Computed values

ZnCdMgO3(11-20) (P3m1, trigonal) (film 10.0 angstroms in thickness) was studied in DFT-PBEsol, where its avg. NN distance r_NN equals 1.966 Å, its slab thickness between the outermost nuclei equals 8.960 Å and its shortest interatomic contact equals 1.841 Å.

Within BLYP, BiLiMg(110) (F-43m, cubic) (film 6.9 angstroms in thickness) (remark: doubtful: it includes the strain energy of another functional's geometry) is found to have a surface formation energy of 0.26 J/m².